Simulation summary

NbMo3Se7Te (space group P3m1), +1% biaxial strain in the (0001) plane by HSE06+D3(BJ) (remark: doubtful: the average over energy may be far from the value at the Fermi level itself, and can even change the other way) -> DOS within ~0.4 eV of E$_F$ 0.190 states/eV per atom
Ni2AgAl4 (space group R3m), on the lattice of Ni2CuAl4 by r2SCAN+rVV10 -> DOS within ~0.2 eV of E$_F$ 0.383 states/eV per atom
Mo$_2$S$_5$Te$_3$W$_2$ (space group P3m1, #156) by PET-OMat-S+D3(BJ) (machine-learned potential) -> volume per atom 20 Å³/atom
CoFe$_2$ (space group P-3m1, #164), (0001)-plane biaxial strain: -2.4% by DFT-r2SCAN -> volume per atom 11 Å³/atom